Simulation summary

* amorphous InGaZnO4, O atom (bonded to 2 Ga and 2 Zn; 3.75 Å from the defect) at an O vacancy holding one H (charge -1; as H on metal; the missing O was bonded to 1 In, 1 Ga and 1 Zn; nearest metals In at 1.9 Å, Ga at 2.1 Å, Zn at 2.1 Å, Ga at 2.8 Å and Ga at 3.2 Å): DFT (r2SCAN) (remark: not checked against measurements; a learned potential made the glass; it may ionize in a larger cell; metals trap two of the electrons, and in HSE06 such forms are almost never as stable as charge +1; without the cell's charged background, about 0.2 eV higher per unit of positive charge; with the core hole its sign may differ) initial-state O 1s binding-energy shift (relative to its element's mean in the defect-free film) -0.30 eV, initial-state O 1s binding-energy shift (relative to the same atom without the defect) -0.15 eV